Computed values

[PBEsol] Al1 As3 B2 (space group Imm2): lowest q = 0 optical phonon frequency ν_opt (minus sign if imaginary) = 101.8 cm^-1, lattice thermal conductivity at 300 K, averaged over x, y and z = 93.74 W m-1 K-1, isotopically pure lattice thermal conductivity κ_pure at 300 K, averaged over x, y and z = 94.81 W m-1 K-1